First-principles data

| compound | system | functional | remark | ΔE_vac vs. the unmodified surface (referenced to the potential deep in the slab) [eV] |
|---|---|---|---|---|
| otherwise bare amorphous HfO2 slab carrying 2.5 adsorbed HBr per nm² | 1.20 nm² surface cell | RPBE//r2SCAN+rVV10 | a rebuilt layer, which a real surface needn't reach; one patch of a glass that a learned potential made | 0.11 |